Calculated properties

Cl⁻ formation from gaseous AlCl(AsH3) by electron-induced ion-pair dissociation, leaving Al(AsH3)⁺
functional: PBE0-D3(BJ)//ωB97X-D3(BJ)
remark: not checked against measurements
thermochemical reaction threshold ΔE(0 K): 6.93 eV

gas-phase dissociative ionization e⁻ + RhCp(CO)(N2) → RhCp(CO) + N2⁺ + 2 e⁻
functional: PBE0-D3(BJ)//ωB97X-D3(BJ)
remark: not checked against measurements; a ground state's spin is unsure
thermochemical reaction threshold ΔE(0 K): 16.89 eV

I-loss channel forming PbI<sub>3</sub>⁻ in DEA to gaseous PbI<sub>4</sub>
functional: r2SCAN-D4//ωB97X-D3(BJ)
remark: not checked against measurements
thermochemical reaction threshold ΔE(0 K): -2.70 eV

gas-phase ion-pair formation e⁻ + InHMeCl → InMeCl⁺ + H⁻ + e⁻
functional: PBE0-D3(BJ)//ωB97X-D3(BJ)
remark: not checked against measurements
thermochemical reaction threshold ΔE(0 K): 9.11 eV

the gas-phase dissociative ionization e⁻ + GeMe2Br2 → GeMe2Br + Br⁺ + 2 e⁻
functional: ωB97M-V//ωB97X-D3(BJ)
remark: not checked against measurements
thermochemical reaction threshold ΔE(0 K): 15.27 eV

the gas-phase dissociative ionization e⁻ + VCl4 → VCl3 + Cl⁺ + 2 e⁻
functional: ωB97M-V//ωB97X-D3(BJ)
remark: not checked against measurements
thermochemical reaction threshold ΔE(0 K): 15.82 eV

the gas-phase ion-pair formation e⁻ + MeOCH2CH2OMe → CH3OCH2CH2O⁺ (as loosely held pieces) + CH3⁻ + e⁻, parent molecule: 1,2-dimethoxyethane
functional: r2SCAN-D4//ωB97X-D3(BJ)
remark: not checked against measurements
thermochemical reaction threshold ΔE(0 K): 9.36 eV

dissociative electron attachment to gas-phase SiOBr yielding Br⁻ and SiO
functional: r2SCAN-D4//ωB97X-D3(BJ)
remark: not checked against measurements
thermochemical reaction threshold ΔE(0 K): -1.70 eV